First-principles data

* diamond cubic Si (space group Fd-3m), substitutional Ag atom neighboring interstitial H, charge -1, spin 1/2, about Cs symmetry, nucleus: Si with 4 Si at 2.35 to 2.36 Å, 3.8 Å from the atom with the most spin, mean of 2 alike, the higher in axial coupling's size of 2 such: DD-PBE0 on HSE06 geometries (remark: not fully relaxed) integrated spin magnetization in the atom's Voronoi volume 0.016 electrons